DFT results

formula; case; theory; remark; Hf 4f7/2 initial-state shift vs. the substrate line [eV]
fluorinated monoclinic HfO2(-111) with a surface F density of 18.3 × 10¹⁴ cm⁻²; "surface Hf atom (bonded to 3 O and 4 F, and to F of the adsorbate; 2.2 Å below the adsorbate-free surface's top heavy atom) beside intact adsorbed hexafluorobutadiene, 0.76 nm⁻² coverage"; r²SCAN ΔSCF on r²SCAN+rVV10 geometries; "its lab check passed, but had no case like this; the surface is metastable, as it has a lower form; less sure for a transition metal in a compound"; 0.77